Relaxed structures from a DFT study of an ordered monolayer of the phosphonic acid C11H25O4P (R-PO(OH)2 → RPO3H* + ½ H2, R = 11-hydroxyundecyl) on bare Rh(111)

They can include metastable forms, forms that only their symmetry keeps from distorting, and reference structures, such as a clean host or a free molecule. Many lattices were held, and may come from another functional. Learned potentials proposed many of the starting structures, and made any amorphous part.

A slab (11 C, 24 H, 4 O, 1 P and 20 Rh atoms), relaxed in rev-vdW-DF2 with the first 10 atoms held:
60
Lattice="-5.3571 -4.6394 0 4.0178 -2.3197 0 0 0 42" pbc="T T F"
Rh -1.339 -5.413 1
Rh -2.679 -3.093 1
Rh 0 -3.093 1
Rh 2.679 -3.093 1
Rh 1.339 -0.773 1
Rh -4.018 -3.866 3.187
Rh -1.339 -3.866 3.187
Rh 1.339 -3.866 3.187
Rh 0 -1.547 3.187
Rh 2.679 -1.547 3.187
Rh 4.01 -2.318 5.347
Rh -2.679 -4.629 5.351
Rh 0.012 -4.632 5.388
Rh -1.34 -2.32 5.371
Rh 1.337 -2.322 5.356
Rh -4.01 -5.397 7.488
Rh -1.341 -5.426 7.502
Rh 0.007 -3.095 7.542
Rh 2.695 -3.066 7.542
Rh -2.696 -3.122 7.603
O 0.026 -2.853 9.698
O -2.536 -3.233 9.813
O 2.505 -3.184 9.841
H 1.507 -2.924 9.908
P -1.334 -2.425 10.269
H 0.116 -0.601 11.684
C -1.152 -2.325 12.065
H 0.986 -1.994 12.32
C 0.047 -1.421 12.422
H -1.056 -3.345 12.477
H -2.095 -1.905 12.459
H -0.3 -5.984 13.209
C -0.032 -0.796 13.816
H -3.292 -4.896 13.949
H 3.002 -2.619 13.934
C -4.281 -4.402 14.035
H 0.011 -1.577 14.599
H 0.651 -4.184 14.737
C -0.355 -5.989 15.373
H -2.289 -3.077 15.44
H -1.35 -5.511 15.461
C 0.731 -4.927 15.557
H -4.318 -4.403 16.201
H 1.63 -2.389 16.209
C 0.669 -4.2 16.902
H -1.281 -1.243 16.931
H -0.336 -3.751 17.029
C 1.732 -3.111 17.044
H -2.786 -5.181 17.59
H 0.795 -4.932 17.723
H -1.641 -6.285 18.364
C 1.665 -2.352 18.371
C -2.661 -5.863 18.452
H 0.648 -1.929 18.498
H 1.813 -3.063 19.207
C -2.76 -5.041 19.73
H -0.981 -4.178 19.652
O -1.908 -3.88 19.715
H -3.783 -4.644 19.848
H -2.55 -5.669 20.617

A slab (11 C, 24 H, 4 O, 1 P and 20 Rh atoms), relaxed in rev-vdW-DF2 with the first 10 atoms held:
60
Lattice="-5.3571 -4.6394 0 4.0178 -2.3197 0 0 0 42" pbc="T T F"
Rh -1.339 -5.413 1
Rh -2.679 -3.093 1
Rh 0 -3.093 1
Rh 2.679 -3.093 1
Rh 1.339 -0.773 1
Rh -4.018 -3.866 3.187
Rh -1.339 -3.866 3.187
Rh 1.339 -3.866 3.187
Rh 0 -1.547 3.187
Rh 2.679 -1.547 3.187
Rh -2.681 -4.643 5.346
Rh -0.002 -4.641 5.34
Rh -1.335 -2.312 5.36
Rh 1.346 -2.316 5.371
Rh -0.001 -0.014 5.396
Rh -1.316 -5.385 7.505
Rh -2.67 -3.08 7.506
Rh -0.006 -3.107 7.508
Rh -4.003 -5.388 7.553
Rh 2.682 -3.108 7.605
O -3.554 -5.257 9.583
O 2.535 -3.118 9.757
P 1.898 -1.885 10.45
H -0.297 -1.743 10.519
O 0.446 -2.247 10.99
H -1.375 -6.201 11.419
H -2.765 -4.004 11.678
C -2.394 -6.136 11.847
C -2.598 -4.75 12.477
H -0.485 -4.364 12.61
H 2.88 -2.306 12.594
H -3.501 -4.749 13.115
H -1.674 -2.214 13.156
C -1.362 -4.348 13.285
C -1.45 -2.969 13.935
H 0.678 -2.617 13.923
H -1.168 -5.109 14.066
H -2.298 -2.937 14.647
H -0.375 -0.447 14.624
C -0.152 -2.601 14.656
H -3.388 -5.611 15.399
H 0.083 -3.391 15.396
C -0.179 -1.248 15.364
H -0.433 -5.742 16.058
H -1.029 -1.213 16.072
C 1.121 -0.935 16.11
C -4.252 -4.215 16.807
H -2.102 -3.974 16.832
H 1.32 -1.724 16.86
H 0.876 -4.06 17.364
H -1.082 -6.495 17.518
C -2.949 -3.889 17.54
H -0.802 -2.256 18.149
C 1.062 -4.809 18.156
H -2.77 -4.651 18.323
C -1.652 -2.137 18.847
H 0.232 -4.714 18.879
O 2.279 -3.087 19.296
H -1.475 -2.813 19.706
H 3.112 -2.867 19.751
